Calculated properties

r2SCAN gives Pr<sub>2</sub>Ge<sub>2</sub>O<sub>7</sub> [P1] a first-neighbor distance r(Ge–O) of 1.71 Å and a first-neighbor distance r(Pr–O) of 2.33 Å.
r²SCAN+rVV10 predicts that CuLuSrTe<sub>3</sub> [Cmcm] has a first-neighbor distance r(Cu–Te) of 2.62 Å, a first-neighbor distance r(Lu–Te) of 3.00 Å and a first-neighbor distance r(Sr–Te) of 3.33 Å.